Calculated properties

Compound; Case; Functional; Remark; Result
amorphous InGaZnO₄ (a-InGaZnO₄); "In atom (bonded to 5 O and 1 H; to 6 O without the defect; 2.33 Å from the defect) at an O vacancy holding one H (charge -1; as H on metal; the missing O was bonded to 3 In and 1 Zn; nearest metals Zn at 1.6 Å, In at 1.9 Å, In at 2.4 Å, In at 2.4 Å and Ga at 3.5 Å)"; LAK on r2SCAN geometries; "such values missed their lab check, which had only other elements; a learned potential made the glass; metals trap two of the electrons, and in HSE06 such forms are almost never as stable as charge +1"; ¹¹⁵In NQCC (C_Q) -181 MHz
bare α-Al2O3(0001); etch step PF3(g) → F (on 1 Al) + PF2 (on 1 Al and 1 O) (PF3 breaking its P-F bond), 1.37 nm² cell; r2SCAN+rVV10; not checked against measurements; "ΔE_ads prior to reaction (< 0 when bound) -0.83 eV; energy of the product state with respect to the non-interacting reactants -2.07 eV"
HfI₄ on amorphous HfO₂ with 6.7 OH/nm²; adsorbed without dissociation, 0.84/nm²; r2SCAN+rVV10; one small patch, and a learned potential made the glass; "net charge of the adsorbed species by Bader partitioning -0.06 e; adsorption-induced change in vacuum level, ΔE_vac 1.55 eV"
p(2×1)-O/Mo(110) (0.5 ML, threefold hollow); "C atom (bonded to 3 H and N; one of 2 alike) of intact adsorbed HNMe2, θ = 0.89 nm⁻²"; r2SCAN+rVV10; -; "d(C–H) 1.09 Å; d(C–N) 1.48 Å; vertical distance above the highest heavy atom of the adsorbate-free surface 2.1 Å"
transfer of one hydrogen atom from NH₃* to the surface, leaving NH₂*, on Ru(0001) initially covered with 1.3 Cp rings/nm²; simulation cell of 1.59 nm² in the surface plane; RPBE//rev-vdW-DF2; the clean surface's cell may differ in width; ΔΔE_TS (covered − clean, each vs. gas phase) 0.11 eV
amorphous Ga-Zn oxide (Ga:Zn = 1:5); "Zn atom (with a share of the trapped electrons; neighbours O at 1.95, 1.98 and 2.37 Å; nearest metal Zn at 2.41 Å; 2.38 Å from the defect) at interstitial H (charge -1; as a hydroxyl; nearest metals Zn at 2.4 Å, Zn at 2.4 Å, Zn at 2.6 Å, Zn at 2.6 Å and Zn at 2.7 Å)"; r2SCAN; "a learned potential made the glass; metals trap two of the electrons, and in HSE06 such forms are almost never as stable as charge +1; includes a lasting rearrangement of the glass"; s-electron gain inside the atomic sphere vs. the same atom with no defect 0.10
NO adsorbed on Al/Sc-terminated Al3Sc(111); -; detailed balance with unit sticking on optB88-vdW//rev-vdW-DF2; the same calculation in rev-vdW-DF2 missed its lab check on binding energies; "log10 of the desorption rate constant in s⁻¹ at 200 °C -17.8; log10 of the desorption rate constant in s⁻¹ at 300 °C -11.7; log10 of the desorption rate constant in s⁻¹ at 400 °C -7.5"
Au/W₂N(001) (single adatom, clean surface, tetragonal β-Mo₂N structure type); -; transition-state theory on rev-vdW-DF2; "the same calculation in r2SCAN+rVV10 missed its lab check on barriers; the surface is metastable, as it has a lower form"; "hopping rate per path in the easiest direction at 25 °C 0.021 s⁻¹; hopping rate per path in the easiest direction at 100 °C 14 s⁻¹; hopping rate per path in the easiest direction at 250 °C 24000 s⁻¹; hopping rate per path in the easiest direction at 400 °C 1.5e+06 s⁻¹"
perovskite cell of 8 BaTiO₃ units with 1 of its barium atoms replaced by magnesium; stress-free P4mm crystal, a ≤ b ≤ c along the pseudocubic cell edges; PBEsol on r2SCAN+rVV10 geometries; not checked against measurements; "average titanium Born charge along a 6.65 e; average Born effective charge of Ti along the b axis 6.65 e; average dynamical effective charge of titanium in the c direction 5.06 e; average oxygen Born charge along a -3.10 e; average Born effective charge of O along the b axis -3.10 e; average dynamical effective charge of oxygen in the c direction -2.62 e"
4H-SiC; carbon vacancy adjacent to boron at the silicon position, 4H polytype, charge +1, on the C site with 4 Si at 1.88 to 1.90 Å and the Si site with 4 C at 1.89 to 1.90 Å, atom: Si with 3 C at 1.86 to 1.87 Å, 1.9 Å from the defect; r2SCAN ΔSCF; "such values missed their lab check; the frozen core may make Si's shifts 10 to 20% too large"; "Si 2p BE shift referenced to the same crystallographic site in the pristine host 0.47 eV; ΔE_B(Si 2p) relative to the perfect-crystal Si site average 0.46 eV; Si 2p BE shift due to initial-state effects, relative to the same lattice site in the pristine bulk 0.94 eV; ΔE_B(Si 2p) due to final-state effects (vs. the same site in the pristine host) -0.47 eV"
gas-phase reaction TeH(nPr) → Te + C3H8; -; transition-state theory on ωB97M-V//PBE0-D3(BJ); "not checked against measurements; the products need a change of spin"; "log10 of the high-pressure-limit unimolecular rate constant k∞ in s⁻¹ at 200 °C -4.7; log10 of the high-pressure-limit unimolecular rate constant k∞ in s⁻¹ at 300 °C -1.6; log10 of the high-pressure-limit unimolecular rate constant k∞ in s⁻¹ at 400 °C 0.6"
β-Si₃N₄(0001) (NH₂: 6.0 nm⁻², NH: 6.0 nm⁻²); band of the symmetric N-H stretch of NH2 bonded to Si (2 modes per cell) at the reacting site after the step N-H* + Hf(NMe2)4 → N-Hf(NMe2)3* + HNMe2, lateral cell size 1.5 nm²; r2SCAN+rVV10; "such values missed their lab check in r2SCAN+rVV10; the product may have lower forms"; "harmonic vibrational frequency (intensity-weighted average) 3501 1/cm; anharmonic frequency (Morse estimate) 3340 1/cm; harmonic wavenumber with deuterium substituted for hydrogen 2532 1/cm"